First-principles data

4H-carborundum, Sc_Si–Mg_Si, 4H polytype, charge -1, Cs symmetry by PBEsol at r²SCAN's lattice (remark: the ground state's spin is unsure) => mean Mg–C distance (defect Mg to 4 C neighbours) 2.076 angstrom